First-principles data

## Zr4Mo4Al3Ga (Amm2), +2.4% biaxial strain in the (001) plane, other dimensions held
DFT-PBEsol results
remark: doubtful
total energy per atom referenced to zero strain: 21.69 meV atom⁻¹

## intermetallic RuIn3 (P42/mnm, tetragonal), +2.4% biaxial strain parallel to (110)
PET-OMat-S (machine-learned potential) results
total energy per atom referenced to zero strain: 12.11 meV atom⁻¹
average in-plane stress (tensile positive): 3.396 GPa

## Mg3ZnO4 (magnesium zinc oxide) (Cmmm, orthorhombic), -2% biaxial strain parallel to (001)
DFT (r2SCAN) results
total energy per atom referenced to zero strain: 9.842 meV atom⁻¹
average in-plane stress (tensile positive): -8.426 GPa

## Ba2Tl2O5 (Ima2), -1.2% biaxial strain in the (001) plane
r2SCAN+SOC results
total energy per atom referenced to zero strain: 2.405 meV atom⁻¹
average in-plane stress (tensile positive): -1.758 GPa

## LaIn2BiTe4 (lanthanum indium bismuth telluride) (P2/m, monoclinic), +1.2% biaxial strain parallel to (001)
DFT-PBEsol results
total energy per atom referenced to zero strain: 1.082 meV atom⁻¹
average in-plane stress (tensile positive): 0.439 GPa

## Hf2SnSSe5 (Cm, monoclinic), uniaxial strain ∥ [010]: +3%
rVV10 results
total energy per atom referenced to zero strain: 6.200 meV atom⁻¹
tension-positive uniaxial stress: 2.514 GPa

## intermetallic WPd3 (I4/mmm, tetragonal), uniaxial strain ∥ [110]: -1%
PET-OMAD-S (machine-learned potential) results
total energy per atom referenced to zero strain: 1.238 meV atom⁻¹
tension-positive uniaxial stress: -2.860 GPa

## Ba2IrO4 (barium iridium oxide) (I4/mmm, tetragonal), +0.5% biaxial strain parallel to (110)
PET-MAD-S 1.6 (machine-learned potential) results
total energy per atom referenced to zero strain: 0.534 meV atom⁻¹
average in-plane stress (tensile positive): 1.039 GPa

## Sn3GeS2Se6 (P3m1, trigonal), uniaxial strain ∥ [1-100]: -1.2%
rVV10 results
total energy per atom referenced to zero strain: 0.946 meV atom⁻¹
tension-positive uniaxial stress: -1.000 GPa

## InGaPAs (P3m1, trigonal), +1.6% (10-10) biaxial strain, out-of-plane dimension fixed
GFN1-xTB (tight binding) results
total energy per atom referenced to zero strain: 5.871 meV atom⁻¹
average in-plane stress (tensile positive): 2.326 GPa

## InAlO3 (indium aluminum oxide) (R3m, rhombohedral), [11-20] axis strained by +1.5%, remaining dimensions unchanged
r2SCAN+rVV10 results
total energy per atom referenced to zero strain: 2.193 meV atom⁻¹
tension-positive uniaxial stress: 4.697 GPa

## YScGe2O7 (C2, monoclinic), -0.8% biaxial strain parallel to (001)
DFT (r2SCAN) results
total energy per atom referenced to zero strain: 1.048 meV atom⁻¹
average in-plane stress (tensile positive): -1.610 GPa

## HgZn2CdSSe3 (Cm, monoclinic), -1.5% biaxial strain parallel to (001)
DFT (r2SCAN) results
total energy per atom referenced to zero strain: 2.682 meV atom⁻¹
average in-plane stress (tensile positive): -1.163 GPa

## intermetallic Mg4CuGa (I422, tetragonal), +1.5% biaxial strain parallel to (100)
hybrid DFT (HSE06) results
remark: doubtful
total energy per atom referenced to zero strain: 0.931 meV atom⁻¹

## TlSe-type InGaTe2 (I4/mcm, tetragonal), -2% biaxial strain parallel to (110)
HISS results
total energy per atom referenced to zero strain: 4.736 meV atom⁻¹
average in-plane stress (tensile positive): -1.285 GPa

## In5P4Sb (Imm2), -3.6% biaxial strain in the (100) plane
DFT (r2SCAN) results
total energy per atom referenced to zero strain: 27.86 meV atom⁻¹
average in-plane stress (tensile positive): -4.585 GPa

## W3MoS5Se3 (P3m1, trigonal), [11-20] axis strained by +1.6%, remaining dimensions unchanged
GFN1-xTB (tight binding) results
remark: doubtful: it relaxed to a cell whose proportions differ from the given one's by over 8%
total energy per atom referenced to zero strain: 2.499 meV atom⁻¹
tension-positive uniaxial stress: 2.736 GPa

## InAlSb2 (P-4m2), -0.8% biaxial strain in the (001) plane
LAK results
total energy per atom referenced to zero strain: 1.895 meV atom⁻¹
average in-plane stress (tensile positive): -0.667 GPa

## Hg5SSeTe3 (R3m, rhombohedral), [0001] axis strained by +2%, remaining dimensions unchanged
Stillinger-Weber (force field) results
total energy per atom referenced to zero strain: 2.821 meV atom⁻¹
tension-positive uniaxial stress: 1.460 GPa

## Ni2In-type MnCoGe, uniaxial strain ∥ [11-20]: -3%
SevenNet-0 (machine-learned potential) results
total energy per atom referenced to zero strain: 6.570 meV atom⁻¹
tension-positive uniaxial stress: -5.540 GPa

## Sn2Si3C4Ge (P3m1, trigonal), uniaxial strain ∥ [11-20]: -0.5%
PET-MAD-S 1.6 (machine-learned potential) results
total energy per atom referenced to zero strain: 0.239 meV atom⁻¹
tension-positive uniaxial stress: -1.088 GPa

## ScGaN2 (R-3m), +2.4% uniaxial strain along [11-20]
MACE-MPA-0 (machine-learned potential) results
total energy per atom referenced to zero strain: 4.276 meV atom⁻¹
tension-positive uniaxial stress: 5.220 GPa

## La4Pd3O8 (lanthanum palladium oxide) (I4/mmm, tetragonal), -0.8% biaxial strain parallel to (001)
MACE-MPA-0 (machine-learned potential) results
total energy per atom referenced to zero strain: 2.170 meV atom⁻¹
average in-plane stress (tensile positive): -2.913 GPa

## Bi2O2Se (I4/mmm, tetragonal), -1.5% biaxial strain parallel to (110)
DFT-PBEsol results
total energy per atom referenced to zero strain: 5.011 meV atom⁻¹
average in-plane stress (tensile positive): -2.820 GPa

## R-Nb2O5 (C2/m), +1% uniaxial strain along [010]
MACE-MPA-0+D3(BJ) (machine-learned potential) results
total energy per atom referenced to zero strain: 0.804 meV atom⁻¹
tension-positive uniaxial stress: 1.757 GPa

## Ga2BN2P (Imm2, orthorhombic), uniaxial strain ∥ [001]: +2%
PET-MAD-S 1.6 (machine-learned potential) results
total energy per atom referenced to zero strain: 3.414 meV atom⁻¹
tension-positive uniaxial stress: 4.830 GPa

## TaRh2 (Cmcm), -2.4% biaxial strain in the (010) plane
SevenNet-l3i5 (machine-learned potential) results
total energy per atom referenced to zero strain: 15.70 meV atom⁻¹
average in-plane stress (tensile positive): -7.286 GPa

## CdHg2Zn2Se5 (cadmium mercury zinc selenide) (R3m, rhombohedral), +2.4% biaxial strain parallel to (0001)
DFT (r2SCAN) results
total energy per atom referenced to zero strain: 8.343 meV atom⁻¹
average in-plane stress (tensile positive): 2.055 GPa

## Pb4CdSTe4 (R-3m, rhombohedral), -1.6% biaxial strain parallel to (0001)
DFT-PBEsol results
total energy per atom referenced to zero strain: 3.287 meV atom⁻¹
average in-plane stress (tensile positive): -1.100 GPa

## Cu2CaGeTe4 (I-42m, tetragonal), -2.4% biaxial strain parallel to (100)
DFT (LDA) results
total energy per atom referenced to zero strain: 2.999 meV atom⁻¹
average in-plane stress (tensile positive): -0.689 GPa

## Sr2Ru2NiIrAs4 (C222, orthorhombic), -1.2% biaxial strain parallel to (010)
PET-OMat-S (machine-learned potential) results
total energy per atom referenced to zero strain: 2.231 meV atom⁻¹
average in-plane stress (tensile positive): -1.512 GPa

## hcp Mg, uniaxial strain ∥ [11-20]: -3.6%
r2SCAN+D3(BJ) results
remark: doubtful
total energy per atom referenced to zero strain: 6.165 meV atom⁻¹